- RuHfTa6 [#47]: PBEsol mean density of states in a window of roughly ±0.4 eV centred on E_F 1.016 states/eV per atom, energy relative to the I4/mmm ordering -16.09 meV atom⁻¹
- O3-ScNaO2 [#166], shear strain of +4.5% between the [0001] and [1-100] directions: HSE06 lowest photon energy hν with α ≥ 10 μm⁻¹ 6.580 eV, R(589 nm) 8.352 %, refractive index at a wavelength of 589 nm 1.813, optical constant k at λ = 589 nm 0.000, refractive index at a wavelength of 193 nm 2.490, optical constant k at λ = 193 nm 0.016
- Mg2Pb5Se2Te5 [#160]: BEEF-vdW (remark: doubtful: it includes the strain energy of another functional's geometry) formation energy per atom -0.56 eV per atom
- Pb4Pd3 [#166], in the Pd3Sn4 lattice: r2SCAN mean density of states in a window of roughly ±0.2 eV centred on E_F 0.365 states/eV per atom
- VRuPd2 [P4/mmm]: r2SCAN Debye temperature (elastic) 457.2 K
- TiFe4Ir [F-43m], +2.4% uniaxial strain along [001], other dimensions held: PBEsol calculated E_g 0.00 eV
- Mg4GeTeSe4 [I4/m]: N12 electron effective mass 0.35 mₑ
- PbCd3SeTe3 [#156]: r2SCAN0 cell volume per atom 35.6 Å³ per atom
- In8La2SrBa5 [#139]: HSE12 calculated E_g 0.00 eV
- VNi [P4/nmm]: r2SCAN formation energy per atom -0.17 eV per atom
- LiNiLa2Ge4 [#38], in the La2NiCuGe4 lattice: PBEsol average nearest-neighbor distance 2.566 angstrom, mean Li-site bond distance (CN = 5) 2.471 angstrom
- BeHg4Se5 [I-4], +1.6% biaxial strain in the (100) plane, other dimensions held: HSE06 calculated direct gap E_g,dir 0.476 eV